DFT results

C7H13BCl3NTi (P21) by r2SCAN+rVV10 => mean Bader basin volume (N) 11.2 Å³, mean Bader basin volume (H) 7.0 Å³, mean Bader basin volume (Ti) 9.0 Å³, mean Bader basin volume (B) 2.8 Å³, mean Bader basin volume (C) 10.5 Å³, mean Bader basin volume (Cl) 32.8 Å³
In3PdTi12 (No. 123) by DFT-r2SCAN => volume 18.0 Å³ per atom
Be2ZnSe3 (No. 9) by GW (G0W0@r2SCAN) => computed band gap 4.16 eV
C14H10Li2O6 (P21/c) by r2SCAN+rVV10 => electron density of states mass 4.8 m_e, effective density of conduction states at 300 K 2.7e+20 per cm³, distance to the next conduction band 0.00 eV, hole mass 5.9 m_e, hole density of states mass 9.8 m_e, effective density of valence states at 300 K 7.7e+20 per cm³
Fe4VMg (No. 216) by r2SCAN + spin-orbit coupling => orbital moments (spins along a, V) -0.034 μB, orbital moments (spins along a, Fe) 0.039 μB
Li10Se4S (R-3m) by DFT-r2SCAN => field gradient Vzz (S) -1.40 ×10²¹ V/m², field gradient's asymmetry (S) 0.00, quadrupole coupling size (S) 2.34 MHz, highest NQR line (S) 1.17 MHz
Am3CuGeS7 (No. 173) by DFT-r2SCAN => energy of formation -1.44 eV per atom
V2NbSb (No. 40) by DFT-r2SCAN => elastic constant (C44) 105 GPa, elastic constant (C55) 70.7 GPa, elastic constant (C66) 73.9 GPa
Ir6Ru5Co (No. 71), 99Ru Mössbauer resonance by DFT-r2SCAN => mean isomer shift against Ru metal -0.11 mm/s
dolomite-type barium titanium borate by DFT-r2SCAN => bulk over shear modulus 2.23, longitudinal sound speed 6.36 km/s, transverse sound speed 3.37 km/s, mean sound speed 3.77 km/s, Debye temperature 489 K, minimum lattice thermal conductivity 1.4 W/(m K)
Zn4Ni3Sc2 (No. 69) by DFT-r2SCAN => volume 14.3 Å³ per atom
TiGeTe (No. 129) by r2SCAN+rVV10 => band centre from the Fermi level (filled shells, Te 5s) -11.55 eV, electrons per atom (filled shells, Te 5p) 4.4, band centre from the Fermi level (filled shells, Te 5p) -3.17 eV
ZrHfO (No. 14) by DFT-r2SCAN => interband ε2 (3 eV) 12, interband ε2 (5 eV) 9.6
AlMnF5 (No. 71) by DFT-HSE06 => computed band gap 6.03 eV
Zn5Pt2La (No. 71) by DFT-r2SCAN => field gradient Vzz (La) 15.9 ×10²¹ V/m², field gradient's asymmetry (La) 0.27, quadrupole coupling size (La) 79.0 MHz, highest NQR line (La) 16.8 MHz
RhAsTe (No. 29) by DFT-r2SCAN => field gradient Vzz (Rh) -4.39 ×10²¹ V/m², field gradient's asymmetry (Rh) 0.13, field gradient Vzz (As) 19.7 ×10²¹ V/m², field gradient's asymmetry (As) 0.08, quadrupole coupling size (As) 148 MHz, highest NQR line (As) 74.1 MHz
YLiFr2I6 (No. 225) by r2SCAN+rVV10 shifted to the HSE06 gap => refractive index at long wavelengths 1.97, electronic permittivity 3.87, refractive index at 589 nm 2.03, Abbe number 19, onset of direct absorption at 1 per μm 4.17 eV, computed onset above band gap 0.17 eV
Ir3MgB2 (No. 191) by DFT-r2SCAN => states at the Fermi level 0.17 per eV per atom
BiMgBaF (No. 129) by r2SCAN+rVV10 => nearest neighbours (Ba–F) 2.67 Å, nearest neighbours (Mg–Bi) 2.94 Å
AuCsSe3 (No. 15) by r2SCAN+rVV10 => bulk over shear modulus 2.40, longitudinal sound speed 2.20 km/s, transverse sound speed 1.14 km/s, mean sound speed 1.28 km/s, Debye temperature 121 K, minimum lattice thermal conductivity 0.25 W/(m K)
UK3Cl7 (No. 8) by r2SCAN+U => sizes of spin moments (with spin-orbit coupling, U) 1.77 μB, net spin moment (with spin-orbit coupling) 1.89 μB per formula unit
InScAg2S4 (No. 82) by DFT-r2SCAN => mean electron mass 0.42 electron masses
CrNiCl6 (No. 162) by r2SCAN+U+rVV10 => magnetisation 0.26 T, spin polarisation at Fermi level 98 %
GaPtSr (No. 198) by DFT-r2SCAN (remark: metallic, and in good metals electrons carry most of the heat) => bulk over shear modulus 4.94, longitudinal sound speed 3.24 km/s, transverse sound speed 1.29 km/s, mean sound speed 1.47 km/s, Debye temperature 149 K, minimum lattice thermal conductivity 0.38 W/(m K)